Calculations on trigonal K₄RhPdC₄ (P-3m1) with r²SCAN+rVV10 yield a mass per unit volume of 2.90 g/cm^3, an atomisation energy per atom of 4.36 eV atom⁻¹ and a density of states at the Fermi level of 0.21 per eV per atom. With r²SCAN+rVV10, we obtain for LiYCSe (C2/m) a mass per unit volume of 4.43 g/cm^3, an energy relative to the most stable decomposition products of 9 meV/atom, an atomisation energy per atom of 5.34 eV atom⁻¹ and a density of states at the Fermi level of 0.23 per eV per atom. Calculations on tetragonal CsScPd₅Te₂ (P4/mmm) with r²SCAN+rVV10 yield a mass per unit volume of 7.91 g/cm^3, an energy relative to the most stable decomposition products of -6 meV/atom, an atomisation energy per atom of 4.36 eV atom⁻¹ and a density of states at the Fermi level of 0.41 per eV per atom. With r²SCAN+rVV10, we obtain for Cd(BH4)2 (I41/acd) a mass per unit volume of 2.46 g/cm^3, an energy relative to the most stable decomposition products of 16 meV/atom and an atomisation energy per atom of 3.01 eV atom⁻¹. In the lab, SrCuO2 (Cmcm) shows a density of 5.32 g/cm³ (single crystal, X-ray density). Calculations on orthorhombic SrCuO₂ with vdW-DF-cx yield a mass per unit volume of 5.39 g/cm^3 and a density of states at the Fermi level of 0.174 per eV per atom. Calculations on NiAs-type TiSe (P6₃/mmc) with r²SCAN+rVV10 yield a mass per unit volume of 5.94 g/cm^3, an energy relative to the most stable decomposition products of 45 meV/atom, an atomisation energy per atom of 5.08 eV atom⁻¹ and a density of states at the Fermi level of 0.53 per eV per atom. As measured, CdSnAs2 (I-42d) has a density of 5.72 g/cm³ (chalcopyrite). Calculations on chalcopyrite CdSnAs₂ with r²SCAN+rVV10 yield a mass per unit volume of 5.66 g/cm^3, an energy relative to the most stable decomposition products of -54 meV/atom and an atomisation energy per atom of 2.91 eV atom⁻¹. With rev-vdW-DF2, we obtain for LiNbO2 (P63/mmc) a mass per unit volume of 5.73 g/cm^3 and an energy relative to the most stable decomposition products of -119 meV/atom. With r²SCAN+rVV10, we obtain for monoclinic BaHgBO₃ (C2/m) a mass per unit volume of 6.24 g/cm^3, an energy relative to the most stable decomposition products of 43 meV/atom and an atomisation energy per atom of 5.27 eV atom⁻¹. With r²SCAN+rVV10, we obtain for trigonal CaScTaN₃ (P3m1) a mass per unit volume of 7.21 g/cm^3, an energy relative to the most stable decomposition products of 91 meV/atom, an atomisation energy per atom of 6.55 eV atom⁻¹ and a density of states at the Fermi level of 0.23 per eV per atom. Calculations on monoclinic CdSb₂S₃Br₂ (P2₁/m) with r²SCAN+D4 yield a mass per unit volume of 4.74 g/cm^3 and an energy relative to the most stable decomposition products of 24 meV/atom. Calculations on monoclinic VO₂F (Pc) with r2SCAN yield a mass per unit volume of 3.44 g/cm^3, an energy relative to the most stable decomposition products of -5 meV/atom and an atomisation energy per atom of 5.45 eV atom⁻¹. Calculations on cubic PaOs₂ (Fd-3m) with r2SCAN yield a mass per unit volume of 18.86 g/cm^3, an energy relative to the most stable decomposition products of 49 meV/atom, an atomisation energy per atom of 7.82 eV atom⁻¹ and a density of states at the Fermi level of 1.90 per eV per atom. Experimentally, PtS2 (P-3m1) has a cohesive energy of 4.25 eV per atom (heats of formation). Experimentally, PtS2 (hexagonal, P-3m1) has a density of 7.66 g/cm³ (powder). With r²SCAN+rVV10, we obtain for hexagonal PtS₂ (P6₃mc) a mass per unit volume of 7.43 g/cm^3, an energy relative to the most stable decomposition products of -95 meV/atom and an atomisation energy per atom of 4.53 eV atom⁻¹. Calculations on orthorhombic CsGeBrCl₂ (Pna2₁) with r2SCAN yield a mass per unit volume of 3.34 g/cm^3, an energy relative to the most stable decomposition products of 32 meV/atom and an atomisation energy per atom of 3.11 eV atom⁻¹. Calculations on Mo2CuBe3 (R-3m) with r2SCAN yield a mass per unit volume of 7.17 g/cm^3, an energy relative to the most stable decomposition products of 29 meV/atom, an atomisation energy per atom of 4.65 eV atom⁻¹ and a density of states at the Fermi level of 0.42 per eV per atom. With r2SCAN, we obtain for hexagonal LiAlSn (P6₃mc) a mass per unit volume of 3.95 g/cm^3, an atomisation energy per atom of 3.03 eV atom⁻¹ and a density of states at the Fermi level of 0.022 per eV per atom. Calculations on CaNiGeN (P4/nmm) with r2SCAN yield a mass per unit volume of 5.23 g/cm^3, an energy relative to the most stable decomposition products of -34 meV/atom, an atomisation energy per atom of 4.59 eV atom⁻¹ and a density of states at the Fermi level of 0.26 per eV per atom. Calculations on NaLiTa2O6 (P42/nmc) with r2SCAN yield a mass per unit volume of 7.36 g/cm^3, an energy relative to the most stable decomposition products of 10 meV/atom and an atomisation energy per atom of 6.47 eV atom⁻¹. Calculations on orthorhombic ordered AuBr₀.₅Cl₀.₅ (Pmma) with r²SCAN+rVV10 yield a mass per unit volume of 8.06 g/cm^3, an energy relative to the most stable decomposition products of 20 meV/atom and an atomisation energy per atom of 2.80 eV atom⁻¹. Calculations on monoclinic Zn₈Ti₃SnO₁₆ (Pm) with r2SCAN yield a mass per unit volume of 5.62 g/cm^3, an energy relative to the most stable decomposition products of 36 meV/atom and an atomisation energy per atom of 4.84 eV atom⁻¹. With r²SCAN+rVV10, we obtain for Ba3CrN3 (P63/m) a mass per unit volume of 5.27 g/cm^3, an energy relative to the most stable decomposition products of -41 meV/atom and an atomisation energy per atom of 4.54 eV atom⁻¹. With r2SCAN, we obtain for orthorhombic K₂Zn₃SiAs₄ (C222) a mass per unit volume of 4.28 g/cm^3, an energy relative to the most stable decomposition products of 30 meV/atom and an atomisation energy per atom of 2.67 eV atom⁻¹. Calculations on tetragonal Li₂YP₂ (I4/mmm) with r2SCAN yield a mass per unit volume of 3.33 g/cm^3, an energy relative to the most stable decomposition products of 210 meV/atom, an atomisation energy per atom of 3.80 eV atom⁻¹ and a density of states at the Fermi level of 0.41 per eV per atom. Calculations on LiAl3 (P4/mmm) with r2SCAN yield a mass per unit volume of 2.24 g/cm^3, an energy relative to the most stable decomposition products of 45 meV/atom, an atomisation energy per atom of 3.14 eV atom⁻¹ and a density of states at the Fermi level of 0.35 per eV per atom. Calculations on rhombohedral BaIn₂W₂O₈ (R-3m) with r2SCAN yield a mass per unit volume of 5.44 g/cm^3, an energy relative to the most stable decomposition products of 80 meV/atom and an atomisation energy per atom of 5.71 eV atom⁻¹. Calculations on cubic ScNi₃B (Pm-3m) with r2SCAN yield a mass per unit volume of 6.59 g/cm^3, an energy relative to the most stable decomposition products of 114 meV/atom, an atomisation energy per atom of 5.24 eV atom⁻¹ and a density of states at the Fermi level of 0.73 per eV per atom. Calculations on orthorhombic YPd₂Si (Pnma) with r2SCAN yield a mass per unit volume of 7.82 g/cm^3, an energy relative to the most stable decomposition products of -12 meV/atom, an atomisation energy per atom of 5.25 eV atom⁻¹ and a density of states at the Fermi level of 0.36 per eV per atom. With r²SCAN+rVV10, we obtain for cubic ordered Ge₀.₈₇₅Si₀.₁₂₅ (P-43m) a mass per unit volume of 5.01 g/cm^3, an energy relative to the most stable decomposition products of 5 meV/atom and an atomisation energy per atom of 4.15 eV atom⁻¹. Calculations on ScNi4Au (F-43m) with r2SCAN yield a mass per unit volume of 10.23 g/cm^3, an energy relative to the most stable decomposition products of -23 meV/atom, an atomisation energy per atom of 4.72 eV atom⁻¹ and a density of states at the Fermi level of 0.85 per eV per atom. When SeO2 (downeyite, P42/mbc) is measured, the density is 4.161 g/cm³ (X-ray). Calculations on SeO2 (P212121) with r²SCAN+rVV10 yield a mass per unit volume of 4.26 g/cm^3 and an atomisation energy per atom of 3.53 eV atom⁻¹. Calculations on monoclinic PbNi(CN)₄ (P2/c) with r²SCAN+rVV10 yield a mass per unit volume of 3.69 g/cm^3, an energy relative to the most stable decomposition products of 317 meV/atom and an atomisation energy per atom of 5.51 eV atom⁻¹.